1. ordered Cd₀.₂Zn₀.₈Se₀.₈Te₀.₂(100) surface in Imm2, t_film = 8.2 Å: hybrid DFT (HSE06) calculated band gap 2.43 eV
2. Ta₄V₄Fe₃Co in P4/nbm: hybrid DFT (HSE06) (remark: doubtful: the cell isn't fully relaxed) calculated band gap 0.00 eV
3. MgAu₂Sn in Fm3̄m: hybrid DFT (HSE06) calculated band gap 0.00 eV
4. ordered Hf₀.₅Ti₀.₅Ni(112̄0) surface in R3̄m, t_film = 8.3 Å: DFT (LDA) calculated band gap 0.00 eV
5. SrCoSi in P4/nmm: DFT (PBEsol) calculated band gap 0.00 eV
6. Au₂SnBi(001) surface in Pmmn, t_film = 7.8 Å: HISS calculated band gap 0.00 eV
7. TaGa₂Al(100) surface in I4/mmm, t_film = 11.4 Å: HSE03 calculated band gap 0.00 eV
8. RuNi₅(010) surface in Pmmn, t_film = 15.0 Å: HISS calculated band gap 0.00 eV
9. alpha-quartz GeO₂(101̄1) surface, t_film = 6.9 Å: r²SCAN+D3(BJ) calculated band gap 2.28 eV; vs experiment: bulk GeO2 (hexagonal, quartz type, P3121): band gap = 6.6 eV
10. Ta₄NiP in P4/mcc: HSEsol calculated band gap 0.00 eV
11. Li2CdGeSe3Te in Cm: HSEsol calculated band gap 1.88 eV
12. HfAgGe2 in P4/nmm, (100) surface, 3.8 Å film: hybrid DFT (HSE06) calculated band gap 0.00 eV